Computed values

DD-PBE0 on HSE06 geometries gives a Nb_Si center in 4H-SiC (P6₃mc, hexagonal) (4H polytype, charge 0, spin 1/2, on the quasi-cubic site of Si, about C1 symmetry, nucleus: Si with 4 C at 1.85 to 1.89 Å, 3.11 Å from the atom with the most spin) (remark: not fully relaxed; the isotropic part lacks core polarization) an isotropic ²⁹Si hyperfine coupling a of -48.1 MHz and an axial ²⁹Si hyperfine coupling b (A∥ = a + 2b) of -2.04 MHz.

LAK on r2SCAN geometries gives the 3C polytype of SiC (F-43m) with oxygen substituting for 3.12% of the carbon at a dopant density of 1.5×10²¹ cm⁻³ (ordered doping, neutral 3m-symmetry centers, lattice parameters constrained to undoped r2SCAN values, excluding spin-orbit coupling) (remark: not checked against measurements; another form is close in energy, and other methods may prefer it) a Fermi level above the conduction band edge (undoped host with as many electrons in jellium) of 0.952 eV.